Formula	Space group	Method	Formation energy from the elements [eV per atom]
TaMo2N5	Pca21	r²SCAN	-0.63